Computed values

Crystal	Symmetry	Theory	Result	observed
trirutile zinc antimonate	-	r²SCAN	magnetic moment 0.0 μB per atom	-
Co3Au	P63/mmc, #194	r²SCAN	formation energy 0.1 eV per atom	-
bismuth phosphate	C2/c, #15	r²SCAN	density 7.13 g/cm³; energy above competing phases 44 meV/atom; cohesive energy 4.88 eV/atom	BiPO4 (P21/m): density = 6.323 g/cm³
Sc2TiSi	P42/n	r²SCAN	formation energy -0.5 eV per atom	-